Calculated properties

* YNiSb (F-43m), at 4.5 GPa: PBEsol (remark: without LO-TO splitting) highest Γ-point phonon frequency 218 1/cm
* InI (Cmcm, #63), at 4 GPa: PBEsol (remark: without LO-TO splitting) highest Γ-point phonon frequency 117 1/cm
* Ta2ZrC3 (I4/mmm): PBEsol (remark: without LO-TO splitting) highest Γ-point phonon frequency 655 1/cm
* B2 MgAg (Pm-3m, #221), at 10 GPa: PBEsol (remark: without LO-TO splitting) highest Γ-point phonon frequency 254 1/cm